Computed values

compound & space group & system & method & remark & defect formation enthalpy ΔH$_{f}$ [eV] \\
\hline
Ti$_{3}$CN$_{2}$ & P$\bar{3}$m1 & neutral $\mathrm{Va_{N}}$, 24-atom cell, from the pure elements & revPBE & doubtful: it includes the strain energy of another functional's geometry & 2.19 \\
IrCoCu₂Al₄ & Cmm2 & neutral Ir-on-Cu antisite, supercell size: 32 atoms, reference: pure elements & GGA-PBE & - & -0.44 \\